Calculated properties

formation of Ru(acac)2* + acac* from Ru(acac)3* on Ru(10-15), acac: acetylacetonate; rev-vdW-DF2 (remark: this method missed its lab check; the barrier may be too low, as DFT didn't follow the whole path; the barrier may be far too high, as the path may not begin at the reactant's lowest pose); activation barrier from the adsorbed reactant: 0.64 eV; energy of the transition state relative to the gas-phase reactant: -4.96 eV